Calculated properties

When a neutral Ga vacancy in InGaAl2O6 (R3) (40-atom cell, from the pure elements) is calculated with PET-OMat-S+D3(BJ) (machine-learned potential), the E_form is 8.38 eV. When monoclinic Al4GaAs2Sb3 (Cm, No. 8) is calculated with DFT (PBEsol), the volume per atom is 26.5 Å^3/atom. We ran DFT-LDA on MnFe2Ni3 (P2/m) and found that its density of states N(E) averaged over approximately E_F ± 0.2 eV is 1.070 states/eV per atom, its spin polarisation in the vicinity of the Fermi level is 24.21 % and its maximum site-projected spin moment is 2.367 Bohr magnetons. When a neutral N vacancy defect in orthorhombic Si2N2O (Cmc21, No. 36) (30-atom cell, from the pure elements) is calculated with AM05 (remark: doubtful: it includes the strain energy of another functional's geometry), the E_form is 5.60 eV. We ran r2SCAN meta-GGA on a neutral Ca antisite on the Li site in orthorhombic LiCaN (Pnma, No. 62) (24-atom cell) and found that its average outward displacement of the defect's nearest neighbors is 0.104 angstrom and its largest host-atom relaxation distance is 0.191 angstrom. When orthorhombic TiNb2Co9 (Cmmm, No. 65) is calculated with DFT (PBE), the volume per atom is 11.9 Å^3/atom. When a neutral Si vacancy defect (site 2 of 2) in orthorhombic PtPdSi2 (Pmn21, No. 31) (32-atom cell, from the pure elements) is calculated with DFT-LDA, the E_form is 0.93 eV. We ran DFT (PBE) on TlAlPAs (P3m1) and found that its volume per atom is 26.0 Å^3/atom.